PBEsol predicts that Ba3HfZr2O9 [P-3m1] has an electron effective mass of 0.48 m₀.
r²SCAN gives YNbSe4 [C2/c] (+1% equibiaxial strain in (010)) (remark: without LO-TO splitting) a highest-frequency Γ mode without LO–TO splitting of 277 1/cm.